First-principles data

gaseous MoCpMe(CO)3⁺, doublet, cation of: tricarbonyl(cyclopentadienyl)(methyl)molybdenum
functional: ωB97X-D3(BJ)
Hirshfeld spin density on the cyclopentadienyl ligand: 0.04
Hirshfeld spin on the Me ligand: 0.03
minimum Hirshfeld spin population on a single CO ligand: 0.08
Hirshfeld spin pop. per CO ligand (max): 0.09

gaseous RuCpH(CO)2⁻, doublet, anion of: dicarbonyl(cyclopentadienyl)hydridoruthenium
functional: ωB97X-D3(BJ)
remark: the ion is at best metastable
Hirshfeld spin density on the cyclopentadienyl ligand: 0.18
Hirshfeld spin population on the terminal H atom bonded to the central Ru: 0.00
minimum Hirshfeld spin population on a single CO ligand: 0.14
Hirshfeld spin pop. per CO ligand (max): 0.30